OH-terminated SiO₂(101) (α-cristobalite, single silanols, 4.9 OH nm⁻²), etch step (*O)SiF3 + SF4(g) → *OSF3 + SiF4(g) (SF4 breaking the last Si-O back bond; once the site has reacted with 2 HF), lateral cell size: 1.63 nm² by rev-vdW-DF2//r2SCAN+rVV10 (remark: r2SCAN+rVV10 missed its lab check on barriers) → activation barrier (from the adsorbed state) 0.96 eV, transition-state energy (relative to the separated reactants) 0.49 eV, reverse barrier (from the adsorbed products) 0.55 eV
Si(100)-(2×1), with one F on each dimer atom, etch step (*Si)2SiF2 + HF(g) → (*Si)SiF3 + *SiH (HF breaking the Si-Si back bond; once the site has reacted with 1 F2), 1.18 nm² cell by ωB97M-V//r2SCAN+rVV10 (remark: r2SCAN+rVV10 missed its lab check on barriers) → activation barrier (from the adsorbed state) 1.64 eV, transition-state energy (relative to the separated reactants) 1.29 eV, reverse barrier 2.64 eV, overall barrier (largest rise from any state to a later one) 1.64 eV